Relaxed structures from a DFT study of Zn on Hf's site near the interface of amorphous HfO2 on amorphous In3GaZn2O8

They can include metastable forms and reference structures, such as a clean host or a free molecule. Learned potentials proposed many of the starting structures, and made any amorphous part.

A periodic cell (Ga10Hf39In30O160Zn21, charge -1, net moment 1 μB), relaxed in r2SCAN:
260
Lattice="11 0 0 0 11 0 0 0 26.6804" pbc="T T T"
O 4.357 5.719 0.3
In 1.736 9.238 0.274
O 5.088 10.974 0.472
Ga 0.823 4.069 0.736
O 3.495 8.244 0.695
In 9.605 1.82 0.945
O 10.483 5.364 0.87
Zn 5.08 1.839 1.085
O 0.423 7.739 1.091
O 7.007 5.266 1.396
Zn 6.895 7.353 1.411
O 8.846 7.321 1.512
O 7.415 9.666 1.464
In 9.61 9.365 1.789
O 0.566 2.592 1.884
O 0.7 10.179 1.89
In 1.852 0.941 2.048
O 1.938 5.038 1.963
In 4.868 9.496 1.957
In 3.67 6.481 2.091
In 8.883 5.254 2.331
Zn 7.238 0.376 2.385
O 3.572 2.137 2.414
Ga 0.746 6.444 2.408
O 9.246 0.385 2.466
O 6.439 2.243 2.492
Zn 5.947 4.094 2.474
O 9.14 3.187 2.739
O 5.395 7.59 2.737
O 3.13 10.388 2.925
Zn 3.036 3.781 3.302
O 2.133 7.333 3.272
O 4.603 5.007 3.451
O 10.502 5.909 3.648
O 5.773 10.671 3.562
In 1.54 9.23 3.73
Zn 4.244 0.841 3.84
O 10.26 9.054 3.874
Zn 7.764 2.451 3.967
In 10.989 3.371 3.987
O 0.715 1.25 4.232
O 7.871 5.607 4.219
In 9.957 0.099 4.518
In 5.757 6.571 4.671
In 9.241 7.358 4.704
O 1.856 3.933 4.789
O 8.006 0.681 4.915
O 7.277 8.079 4.884
In 6.643 9.925 5.36
O 3.512 1.332 5.498
O 9.76 3.625 5.63
O 7.019 3.103 5.66
O 3.831 6.904 5.684
O 1.861 9.286 5.782
Ga 8.065 4.655 5.853
In 1.547 1.162 6.232
In 2.598 5.251 6.236
O 6.309 5.513 6.384
O 4.755 9.699 6.378
O 10.676 0.04 6.519
O 9.901 7.961 6.575
Ga 3.362 8.454 6.557
Ga 4.271 0.413 6.926
In 7.639 1.45 6.923
Zn 5.492 3.601 6.908
Zn 0.338 9.173 7.008
O 7.491 10.377 7.225
O 5.583 1.581 7.43
O 8.833 5.334 7.416
O 3.814 4.242 7.535
O 0.994 5.522 7.479
In 10.549 3.966 7.668
O 2.739 0.305 7.913
O 0.847 2.26 7.92
Ga 9.153 7.056 7.954
O 9.055 2.321 8.098
Zn 6.343 6.076 8.198
O 2.83 8.085 8.293
In 10.293 0.577 8.562
O 6.332 4.106 8.84
O 7.54 7.552 8.765
O 0.498 9.762 8.892
Zn 1.462 6.701 8.992
In 7.048 9.663 9.107
Zn 2.143 1.955 9.341
O 10.423 7.025 9.302
Zn 5.45 1.334 9.429
In 2.644 9.799 9.537
In 4.302 4.483 9.595
O 5.029 10.401 9.589
O 9.052 10.045 9.75
O 7.298 1.264 9.826
In 7.993 3.353 9.832
O 9.991 4.24 9.787
O 5.248 6.466 9.847
O 4.001 2.447 9.886
O 2.628 5.642 10.27
Ga 10.504 8.796 10.28
O 10.426 1.218 10.513
O 2.317 0.47 10.73
Ga 9.784 5.901 10.793
O 1.345 8.016 10.775
In 6.98 7.062 11.036
In 3.696 7.223 11.142
O 1.679 2.975 11.183
O 7.986 5.257 11.239
O 6.697 9.117 11.21
In 8.567 0.558 11.313
O 9.149 7.649 11.336
In 10.63 3.045 11.577
O 3.587 9.205 11.571
Ga 5.188 10.145 11.554
Zn 0.76 0.337 11.801
In 3.555 1.927 11.916
O 8.534 2.719 11.9
O 4.073 4.071 12.109
O 10.869 5.208 12.14
O 10.754 9.685 12.081
In 2.015 4.798 12.171
O 5.454 0.912 12.26
O 5.357 6.769 12.552
In 1.18 8.242 12.873
Zn 8.136 4.28 13.015
O 10.852 1.467 13.115
In 9.09 8.721 13.148
O 8.136 10.704 13.14
O 2.62 6.627 13.191
Ga 4.992 5.104 13.276
O 2.652 0.986 13.574
O 5.217 9.867 13.686
O 6.447 4.203 13.905
O 1.274 3.907 13.972
O 10.599 7.526 14.02
Zn 5.78 8.038 14.014
O 7.62 7.663 14.073
Hf 6.345 0.466 14.201
Zn 10.988 5.588 14.226
Zn 3.36 10.308 14.273
Zn 9.749 0.617 14.567
Hf 1.201 2.048 14.605
O 9.156 4.852 14.656
O 2.193 8.755 14.706
O 4.236 5.264 14.998
O 5.222 1.984 15.144
Hf 3.029 6.928 15.329
O 0.415 10.874 15.347
O 8.036 0.657 15.404
Zn 8.163 6.53 15.466
O 10.415 2.34 15.573
O 4.784 7.973 15.696
Hf 5.765 3.956 15.841
O 1.3 6.026 15.894
O 2.436 2.3 16.221
O 5.844 10.783 16.15
O 3.124 10.68 16.25
Hf 9.394 3.764 16.369
O 7.496 2.982 16.497
O 6.716 5.602 16.473
Hf 1.342 9.734 16.607
Hf 4.285 1.192 16.821
O 7.563 8.048 17.009
O 9.538 5.954 17.101
Hf 5.74 9.009 17.142
Hf 7.776 1.012 17.33
O 4.487 3.504 17.373
O 2.516 7.829 17.365
O 10.802 8.327 17.352
O 0.202 4.101 17.551
O 9.447 10.76 17.657
Hf 0.728 6.504 17.763
Hf 2.124 3.343 17.868
O 8.831 5.027 18.023
O 9.268 2.209 18.221
O 5.912 1.339 18.258
Hf 9.016 8.842 18.269
Hf 6.921 6.234 18.359
O 1.286 10.707 18.442
O 5.287 7.464 18.475
O 4.458 9.96 18.524
O 7.203 10.1 18.517
O 3.368 1.859 18.663
O 2.21 5.198 18.764
O 0.937 2.186 19.117
Hf 10.511 0.58 19.199
O 6.088 4.779 19.268
Hf 5.23 3.006 19.43
Hf 10.231 3.688 19.444
Hf 3.541 8.203 19.354
O 10.725 5.835 19.55
O 8.35 7.253 19.474
O 1.445 7.711 19.728
O 10.016 9.517 19.945
Hf 5.919 10.732 20.04
Hf 2.506 0.679 20.081
O 6.827 2.409 20.468
O 8.689 4.481 20.531
O 4.518 1.068 20.716
O 9.862 1.962 20.68
Hf 1.556 5.784 20.685
O 3.619 6.639 20.673
O 2.701 9.703 20.711
O 5.098 9.088 20.913
O 0.637 0.184 20.992
O 4.271 3.724 21.098
O 0.516 3.983 21.08
Hf 9.294 6.312 21.097
Hf 0.67 9.082 21.188
O 7.343 10.67 21.398
O 2.3 1.921 21.715
Hf 7.553 3.469 21.933
O 0.093 6.966 21.881
Hf 0.315 2.107 22.113
O 8.059 7.587 22.076
Hf 4.417 5.506 22.214
O 6.431 5.182 22.323
Hf 4.159 2.156 22.635
O 2.282 5.633 22.558
Hf 3.913 9.129 22.581
Hf 8.209 9.505 22.654
O 1.965 8.559 22.796
O 10.23 9.393 22.774
O 8.869 5.277 22.967
O 4.172 0.036 23.09
O 6.217 2.361 23.182
O 8.944 2.573 23.225
O 4.829 7.357 23.249
O 4.065 4.054 23.605
O 0.614 0.653 23.721
O 0.459 3.235 23.815
Hf 7.274 6.558 23.769
Hf 1.361 6.876 23.836
O 7.275 8.621 24.242
O 8.628 10.896 24.219
O 3.229 1.849 24.545
Hf 9.736 4.197 24.524
Hf 7.54 1.68 24.621
Hf 10.509 10.228 24.695
O 3.778 9.184 24.823
O 6.137 0.18 24.872
O 10.949 5.886 24.877
O 5.779 5.775 24.97
O 2.817 6.304 25.043
Hf 4.128 0.114 25.242
O 0.592 8.487 25.227
Hf 1.18 1.87 25.282
O 8.024 3.502 25.407
O 8.455 6.207 25.396
Hf 3.856 4.29 25.583
Hf 4.513 7.368 25.579
Hf 7.275 9.9 26.076
O 10.843 0.539 26.191
O 10.582 3.095 26.169
O 9.281 9.129 26.189
O 5.279 3.115 26.336
O 2.156 3.506 26.264
Zn 6.741 4.629 26.289
Hf 10.035 7.095 26.339
O 2.389 0.294 26.475
O 6.07 8.264 26.537
O 7.945 0.958 26.571

A periodic cell (Ga10Hf39In30O160Zn21, charge -1, net moment 1 μB), relaxed in r2SCAN:
260
Lattice="11 0 0 0 11 0 0 0 26.6804" pbc="T T T"
In 1.663 9.258 0.233
O 4.312 5.71 0.31
O 4.998 0.035 0.524
Ga 0.797 4.083 0.749
O 3.417 8.258 0.689
In 9.578 1.823 0.927
O 10.479 5.398 0.907
Zn 5.029 1.898 1.094
O 0.365 7.787 1.104
O 6.97 5.302 1.428
Zn 6.873 7.394 1.443
O 7.398 9.663 1.457
O 8.819 7.341 1.552
In 9.573 9.393 1.767
O 0.543 2.606 1.909
In 4.817 9.5 1.93
O 0.659 10.217 1.882
In 1.84 0.956 2.011
O 1.904 5.049 1.989
In 3.623 6.5 2.082
Zn 7.181 0.415 2.268
In 8.854 5.271 2.333
O 3.534 2.163 2.431
Ga 0.695 6.461 2.393
O 9.2 0.413 2.47
O 6.401 2.281 2.502
Zn 5.906 4.128 2.481
O 9.114 3.205 2.748
O 5.337 7.611 2.758
O 3.09 10.408 2.927
Zn 2.999 3.807 3.308
O 2.083 7.347 3.269
O 4.566 5.029 3.467
O 5.751 10.7 3.524
O 10.47 5.94 3.659
In 1.495 9.248 3.694
Zn 4.212 0.844 3.838
O 10.225 9.089 3.868
Zn 7.731 2.447 3.963
In 10.969 3.375 3.98
O 0.68 1.26 4.246
O 7.849 5.63 4.228
In 9.919 0.124 4.509
In 5.727 6.593 4.671
In 9.207 7.383 4.679
O 1.825 3.951 4.799
O 7.979 0.701 4.931
O 7.25 8.11 4.857
In 6.61 9.959 5.319
O 3.485 1.341 5.497
O 9.752 3.639 5.621
O 7.012 3.115 5.668
O 3.796 6.926 5.67
O 1.819 9.322 5.747
Ga 8.051 4.666 5.849
In 1.525 1.138 6.231
In 2.585 5.266 6.24
O 4.72 9.72 6.327
O 6.291 5.537 6.378
O 10.635 0.046 6.511
O 9.882 7.962 6.549
Ga 3.322 8.486 6.523
Ga 4.25 0.424 6.928
In 7.616 1.453 6.948
Zn 5.483 3.614 6.91
Zn 0.309 9.182 6.998
O 7.44 10.378 7.2
O 5.558 1.594 7.419
O 8.822 5.34 7.406
O 3.811 4.269 7.535
O 0.985 5.537 7.48
In 10.548 3.976 7.658
O 2.715 0.294 7.902
O 0.844 2.263 7.907
Ga 9.144 7.064 7.94
O 9.061 2.331 8.077
Zn 6.338 6.083 8.201
O 2.795 8.11 8.25
In 10.294 0.594 8.566
O 7.535 7.563 8.742
O 6.328 4.109 8.822
O 0.481 9.778 8.87
Zn 1.46 6.725 8.999
In 7.031 9.669 9.092
O 10.414 7.043 9.282
Zn 5.437 1.339 9.436
Zn 2.124 1.964 9.354
In 2.625 9.795 9.544
In 4.3 4.489 9.607
O 5.01 10.412 9.563
O 9.04 10.063 9.728
O 7.297 1.279 9.77
In 8.002 3.377 9.811
O 10.003 4.25 9.766
O 3.991 2.454 9.877
O 5.263 6.459 9.859
O 2.638 5.679 10.261
Ga 10.497 8.817 10.279
O 10.434 1.232 10.516
O 2.308 0.476 10.732
Ga 9.797 5.92 10.775
O 1.322 8.049 10.753
In 7 7.076 11.045
O 1.683 2.993 11.167
O 8.003 5.271 11.202
In 3.741 7.217 11.179
O 6.665 9.114 11.164
In 8.553 0.587 11.287
O 9.156 7.673 11.33
O 3.577 9.203 11.544
In 10.637 3.064 11.587
Ga 5.176 10.148 11.551
Zn 0.765 0.37 11.835
In 3.557 1.938 11.924
O 8.534 2.731 11.851
O 4.084 4.103 12.072
O 10.888 5.229 12.109
O 10.764 9.714 12.079
O 5.441 0.904 12.239
In 2.023 4.822 12.157
O 5.41 6.789 12.576
In 1.216 8.274 12.866
Zn 8.155 4.289 12.987
O 10.854 1.504 13.141
In 9.113 8.765 13.145
O 8.064 10.695 13.058
O 2.664 6.658 13.161
Ga 5.019 5.11 13.26
O 2.654 1.011 13.587
O 5.212 9.857 13.687
O 6.451 4.149 13.833
O 1.3 3.929 13.942
O 10.63 7.549 13.994
O 7.667 7.704 14.099
Zn 5.822 8.04 14.089
Hf 6.373 0.424 14.206
Zn 0.005 5.604 14.228
Zn 3.382 10.354 14.336
Hf 1.216 2.095 14.646
O 9.184 4.83 14.56
Zn 9.816 0.703 14.655
O 2.227 8.78 14.711
O 4.301 5.289 14.987
O 5.248 1.965 15.104
Hf 3.091 6.953 15.329
O 8.1 0.512 15.386
O 0.506 10.955 15.379
Zn 8.341 6.638 15.489
O 10.439 2.418 15.625
Hf 5.843 3.942 15.791
O 1.392 5.998 15.85
O 4.829 8.003 15.758
O 2.483 2.347 16.235
O 5.878 10.78 16.185
O 3.188 10.691 16.328
O 7.545 2.897 16.404
Hf 9.357 3.894 16.368
O 6.861 5.541 16.414
Hf 1.373 9.747 16.631
Hf 4.354 1.236 16.816
O 9.72 6.04 16.803
O 7.596 8.023 17.058
Hf 7.847 0.968 17.309
O 2.54 7.831 17.342
O 10.866 8.342 17.336
Hf 5.807 9.017 17.263
O 4.615 3.467 17.359
O 0.187 4.107 17.577
O 9.546 10.714 17.641
Hf 0.618 6.42 17.659
Hf 2.075 3.313 17.908
O 8.676 4.686 18.201
O 5.979 1.343 18.27
O 9.25 2.092 18.315
Hf 7.029 6.141 18.325
Hf 9.086 8.82 18.272
O 5.316 7.373 18.464
O 7.279 10.118 18.532
O 1.399 10.641 18.491
O 3.403 1.865 18.685
O 2.209 5.196 18.735
O 4.577 9.851 18.744
O 0.91 2.129 19.074
Hf 3.487 8.101 19.203
Hf 10.543 0.521 19.258
O 6.145 4.748 19.337
Hf 5.233 3.008 19.412
Hf 10.169 3.644 19.45
O 8.378 7.208 19.472
O 10.693 5.821 19.552
O 1.441 7.717 19.77
O 10.126 9.444 19.912
Hf 2.642 0.552 20.071
Hf 6.259 0.013 20.17
O 6.812 2.269 20.503
Hf 1.54 5.775 20.641
O 3.675 6.652 20.627
O 9.943 1.923 20.733
O 8.746 4.429 20.703
O 4.576 1.063 20.765
O 2.97 9.586 20.767
O 0.77 0.109 21.002
O 0.571 3.968 21.041
O 4.306 3.728 21.099
Hf 9.287 6.319 21.129
O 7.971 10.906 21.121
Hf 0.692 9.041 21.243
O 2.35 1.913 21.639
O 5.829 9.587 21.653
O 0.086 6.957 21.909
Hf 7.484 3.449 21.953
Hf 0.411 2.106 22.078
O 8.02 7.603 22.074
Hf 4.408 5.534 22.183
O 6.421 5.175 22.362
O 2.289 5.66 22.519
Hf 7.957 9.563 22.545
Hf 4.123 2.191 22.648
Hf 4.024 9.203 22.631
O 10.088 9.385 22.736
O 1.983 8.573 22.843
O 8.861 5.354 23.045
O 4.018 0.121 23.165
O 6.159 2.336 23.214
O 8.815 2.632 23.289
O 4.819 7.349 23.252
O 4.042 4.09 23.597
O 0.594 0.644 23.707
O 0.39 3.225 23.803
Hf 7.255 6.585 23.782
Hf 1.347 6.882 23.809
O 8.499 10.905 24.191
O 7.192 8.609 24.29
Hf 9.683 4.215 24.541
O 3.186 1.939 24.601
Hf 10.404 10.224 24.594
Hf 7.47 1.711 24.682
O 3.807 9.214 24.827
O 6.065 0.195 24.913
O 10.932 5.896 24.899
O 5.764 5.8 25.001
O 2.796 6.305 25.039
O 0.529 8.504 25.207
Hf 4.065 0.169 25.272
Hf 1.109 1.881 25.277
O 8.022 3.501 25.52
O 8.412 6.219 25.458
Hf 3.811 4.278 25.569
Hf 4.484 7.365 25.57
Hf 7.232 9.873 26.047
O 10.752 0.551 26.143
O 10.565 3.12 26.197
O 9.237 9.137 26.175
O 5.27 3.127 26.322
O 2.115 3.513 26.287
Zn 6.718 4.675 26.311
Hf 10.009 7.113 26.324
O 2.315 0.318 26.49
O 7.881 0.945 26.623
O 5.978 8.302 26.613

A periodic cell (Ga10Hf39In30O160Zn21, charge +1, net moment 1 μB), relaxed in r2SCAN:
260
Lattice="11 0 0 0 11 0 0 0 26.6804" pbc="T T T"
O 4.344 5.733 0.323
In 1.722 9.242 0.26
O 5.064 0.001 0.51
Ga 0.836 4.074 0.742
O 3.474 8.255 0.724
O 10.505 5.383 0.908
In 9.623 1.823 0.95
Zn 5.062 1.867 1.078
O 0.399 7.777 1.123
O 7.004 5.287 1.42
Zn 6.9 7.377 1.416
O 7.414 9.648 1.473
O 8.848 7.329 1.577
In 9.61 9.38 1.787
O 0.579 2.603 1.912
O 0.7 10.208 1.9
In 1.883 0.949 1.984
O 1.939 5.045 1.981
In 4.866 9.501 1.96
In 3.657 6.5 2.106
Zn 7.213 0.412 2.265
In 8.88 5.252 2.339
O 3.57 2.155 2.419
Zn 5.916 4.112 2.446
Ga 0.729 6.448 2.404
O 9.226 0.398 2.478
O 6.42 2.267 2.512
O 9.141 3.191 2.776
O 5.389 7.601 2.758
O 3.133 10.408 2.934
Zn 3.025 3.796 3.292
O 2.111 7.332 3.297
O 4.6 5.017 3.471
O 5.794 10.701 3.548
O 10.502 5.912 3.665
In 1.537 9.244 3.696
Zn 4.252 0.855 3.828
O 10.261 9.084 3.886
Zn 7.737 2.427 3.969
In 10.997 3.381 3.982
O 7.884 5.621 4.244
O 0.698 1.271 4.254
In 9.95 0.125 4.507
In 5.772 6.579 4.66
In 9.238 7.375 4.665
O 1.859 3.943 4.795
O 7.283 8.092 4.908
O 8.013 0.695 4.959
In 6.652 9.95 5.337
O 3.517 1.355 5.49
O 9.796 3.649 5.65
O 7.06 3.102 5.696
O 3.843 6.922 5.671
O 1.858 9.335 5.754
Ga 8.101 4.655 5.856
In 1.554 1.141 6.212
In 2.623 5.269 6.209
O 4.758 9.723 6.344
O 6.311 5.511 6.38
O 10.659 0.052 6.519
O 9.913 7.933 6.547
Ga 3.362 8.485 6.511
Ga 4.283 0.434 6.903
Zn 5.516 3.605 6.882
In 7.666 1.441 6.968
Zn 0.318 9.183 6.963
O 7.475 10.372 7.235
O 5.595 1.591 7.428
O 3.839 4.243 7.508
O 8.824 5.318 7.451
O 1.036 5.527 7.482
In 10.592 3.978 7.662
O 2.759 0.31 7.906
O 0.872 2.255 7.908
Ga 9.162 7.054 7.935
O 9.105 2.322 8.121
Zn 6.376 6.084 8.185
O 2.844 8.095 8.245
In 10.36 0.602 8.579
O 6.346 4.108 8.821
O 7.567 7.566 8.777
O 0.501 9.776 8.848
Zn 1.492 6.722 8.977
In 7.068 9.681 9.126
Zn 2.172 1.937 9.315
O 10.421 7.04 9.284
Zn 5.456 1.321 9.431
In 2.657 9.779 9.505
In 4.322 4.475 9.571
O 5.037 10.39 9.614
O 7.313 1.288 9.785
In 8.028 3.404 9.791
O 10.062 4.253 9.786
O 5.3 6.447 9.84
O 9.077 10.078 9.788
O 4.009 2.441 9.874
O 2.668 5.666 10.253
Ga 10.535 8.826 10.257
O 10.519 1.21 10.568
O 2.313 0.449 10.694
O 1.327 8.045 10.687
Ga 9.846 5.923 10.775
In 7.032 7.068 11.021
O 1.7 2.965 11.169
O 8.055 5.292 11.204
In 3.806 7.186 11.151
O 6.708 9.106 11.222
In 8.584 0.643 11.292
O 9.244 7.685 11.376
In 10.663 3.089 11.588
O 3.565 9.163 11.562
Ga 5.178 10.128 11.579
O 8.568 2.766 11.829
Zn 0.857 0.427 11.917
In 3.572 1.943 11.914
O 4.1 4.081 12.079
O 10.93 5.265 12.143
O 10.847 9.723 12.135
In 2.06 4.803 12.15
O 5.411 0.906 12.255
O 5.455 6.755 12.564
In 1.335 8.295 12.757
Zn 8.136 4.288 12.993
O 10.757 1.469 13.147
O 2.678 6.637 13.136
In 9.07 8.88 13.078
O 8.096 10.785 13.086
Ga 5.022 5.094 13.275
O 2.48 0.869 13.433
O 5.2 9.85 13.66
O 6.442 4.116 13.849
O 1.305 3.796 13.891
O 10.656 7.426 13.876
Zn 5.859 8.035 14.034
O 7.733 7.764 14.107
Hf 6.313 0.457 14.237
Zn 0.064 5.381 14.29
Zn 3.353 10.285 14.298
O 9.181 4.812 14.561
Zn 9.715 0.657 14.67
Hf 1.181 1.979 14.684
O 2.135 8.734 14.673
O 4.258 5.271 14.981
O 5.161 1.955 15.102
Hf 3.047 6.938 15.338
O 8.011 0.51 15.433
O 0.413 10.913 15.371
O 10.371 2.403 15.546
Zn 8.299 6.632 15.508
O 4.801 7.982 15.662
Hf 5.782 3.929 15.813
O 1.321 5.974 15.81
O 5.784 10.765 16.148
O 2.423 2.326 16.219
O 3.083 10.715 16.213
O 7.479 2.893 16.428
Hf 9.301 3.885 16.4
O 6.818 5.54 16.396
Hf 1.335 9.731 16.662
Hf 4.294 1.19 16.845
O 9.703 6.019 16.784
O 7.57 8.011 17.018
Hf 5.752 8.97 17.166
O 4.545 3.437 17.346
O 2.486 7.832 17.29
O 10.8 8.348 17.335
Hf 7.776 0.978 17.358
O 0.149 4.061 17.543
Hf 0.618 6.448 17.674
O 9.453 10.724 17.661
Hf 2.058 3.323 17.9
O 9.248 2.129 18.244
O 8.635 4.713 18.196
O 5.915 1.307 18.288
Hf 6.986 6.147 18.32
Hf 9.011 8.824 18.283
O 5.281 7.419 18.435
O 4.443 9.935 18.508
O 7.195 10.069 18.51
O 1.286 10.69 18.456
O 3.349 1.857 18.67
O 2.162 5.186 18.715
O 0.902 2.157 19.127
Hf 10.487 0.56 19.228
O 6.02 4.798 19.271
Hf 5.223 3.003 19.438
Hf 3.548 8.166 19.353
Hf 10.13 3.668 19.451
O 10.677 5.829 19.518
O 8.34 7.214 19.468
O 1.442 7.71 19.716
O 10.002 9.495 19.959
Hf 5.892 10.701 20.041
Hf 2.497 0.665 20.093
O 6.813 2.436 20.493
Hf 1.521 5.778 20.648
O 3.602 6.595 20.645
O 4.509 1.044 20.724
O 9.835 1.938 20.702
O 8.711 4.471 20.68
O 2.694 9.689 20.718
O 5.069 9.049 20.899
O 0.629 0.173 21.003
O 4.266 3.704 21.114
O 0.501 3.977 21.058
Hf 9.274 6.329 21.115
Hf 0.669 9.066 21.187
O 7.32 10.66 21.393
O 2.293 1.913 21.721
O 0.078 6.97 21.87
Hf 7.499 3.474 21.984
Hf 0.312 2.119 22.101
O 8.027 7.602 22.084
Hf 4.387 5.498 22.21
O 6.404 5.193 22.355
O 2.254 5.635 22.537
Hf 4.147 2.147 22.645
Hf 3.892 9.125 22.583
Hf 8.193 9.516 22.665
O 1.947 8.554 22.81
O 10.21 9.397 22.787
O 8.845 5.33 23.05
O 4.181 0.025 23.106
O 6.19 2.354 23.24
O 8.906 2.59 23.267
O 4.793 7.361 23.261
O 4.035 4.051 23.612
O 0.605 0.658 23.727
O 0.44 3.238 23.819
Hf 7.256 6.571 23.789
Hf 1.346 6.862 23.83
O 7.263 8.631 24.262
O 8.608 10.904 24.255
Hf 9.724 4.194 24.535
O 3.216 1.834 24.555
Hf 7.522 1.694 24.67
Hf 10.502 10.236 24.691
O 6.128 0.18 24.914
O 10.926 5.896 24.897
O 3.737 9.189 24.851
O 5.754 5.783 24.987
O 2.799 6.297 25.052
O 0.579 8.49 25.238
Hf 4.122 0.111 25.254
Hf 1.175 1.882 25.275
O 8.042 3.499 25.477
O 8.408 6.246 25.471
Hf 3.861 4.303 25.589
Hf 4.486 7.373 25.588
Hf 7.277 9.883 26.074
O 10.839 0.552 26.201
O 10.597 3.113 26.197
O 9.283 9.135 26.214
O 5.294 3.139 26.349
O 2.171 3.499 26.283
Zn 6.76 4.675 26.296
Hf 10.026 7.099 26.351
O 2.382 0.304 26.505
O 7.925 0.956 26.638
O 6.039 8.281 26.557
